Calculated properties

rev-vdW-DF2//r2SCAN+rVV10 predicts that the reaction O-H* + Ti(OiPr)4 → O-Ti(OiPr)3* + iPrOH (first ligand exchange) on hydroxylated monoclinic HfO2 (-111) with terminal OH, bridging OH and H2O densities of 2.3, 2.3 and 2.3 nm⁻² respectively (surface cell area 1.31 nm²) (remark: not checked against measurements) has an adsorption energy before reaction (negative if bound) of -1.72 eV, a reaction energy (from the separated reactants to the separated products) of -1.40 eV, a reaction energy (from the separated reactants to the separated products, at the best site found) of -1.80 eV and a reaction energy (from the separated reactants to the adsorbed products, before desorption) of -1.33 eV.
rev-vdW-DF2//r2SCAN+rVV10 predicts that the reaction Ga-N-H* + SiH2Cl2 → Ga-N-SiH2Cl* + HCl (next cycle's ligand exchange; following N-H* + GaMe3 → N-GaMe2* + CH4 and then N-GaMe2* + NH3 → N-GaMe(NH2)* + CH4 and then N-GaMe(NH2)* + NH3 → N-Ga(NH2)2* + CH4; the grafted Ga is bonded to one N and one NH2 of the surface) on β-Si3N4(0001) terminated with 6.0 NH2 and 6.0 NH groups per nm² (1.50 nm² surface cell) (remark: not checked against measurements) has an adsorption energy before reaction (negative if bound) of -1.32 eV, a reaction energy (from the separated reactants to the separated products) of -0.06 eV, a reaction energy (from the separated reactants to the separated products, at the best site found) of -0.14 eV, a reaction energy (from the separated reactants to the adsorbed products, before desorption) of -1.12 eV and a desorption energy of the gaseous product of 1.06 eV.
rev-vdW-DF2//r2SCAN+rVV10 predicts that the etch step (*O)SiCl3 + HCl(g) → *OH + SiCl4(g) (HCl breaking the last Si-O back bond; once the site has reacted with 2 HCl) on α-cristobalite SiO2(101) surface with a coverage of 4.9 Cl/nm² (1.63 nm² supercell) (remark: not checked against measurements) has an adsorption energy before reaction (negative if bound) of -0.21 eV, a reaction energy (from the separated reactants to the separated products) of 0.39 eV, a reaction energy (from the separated reactants to the separated products, at the best site found) of 0.35 eV, a reaction energy (from the separated reactants to the adsorbed products, before desorption) of 0.04 eV and a desorption energy of the gaseous product of 0.35 eV.
rev-vdW-DF2//r2SCAN+rVV10 gives the etch step (*Ge)GeH(OH)2 + HCl(g) → *GeH + GeHCl(OH)2(g) (HCl breaking the last Ge-Ge back bond) on Ge(111):H (1 H per top Ge) (1.25 nm² supercell) (remark: not checked against measurements) an adsorption energy before reaction (negative if bound) of -0.37 eV, a reaction energy (from the separated reactants to the separated products) of -0.08 eV, a reaction energy (from the separated reactants to the adsorbed products, before desorption) of -0.31 eV and a desorption energy of the gaseous product of 0.23 eV.
r2SCAN+rVV10 gives the ligand transfer O* + SiF4 → O-SiF3* + F*, which hands F to a top Sn atom (originally bonded to 5 O) on bare rutile-phase SnO2(110) slab (surface unit cell of 1.29 nm²) (remark: not checked against measurements; sensitive to the slab's thickness) an adsorption energy before reaction (negative if bound) of -0.98 eV, a reaction energy (from the separated reactants to the product) of -1.87 eV and a reaction energy (from the separated reactants to the product, at the best site found) of -1.93 eV.
RPBE//r2SCAN+rVV10 predicts that the etch step (*Si)2(*SiCl)CCl + Cl2(g) → (*Si)2CCl2 + *SiCl2 (Cl2 breaking the C-Si dimer bond; C in place of the reacting Si atom) on Si(100)-(2×1), with one Cl on each dimer atom (1.18 nm² cell) (remark: not checked against measurements) has an adsorption energy before reaction (negative if bound) of 0.12 eV and a reaction energy (from the separated reactants to the product) of 0.20 eV.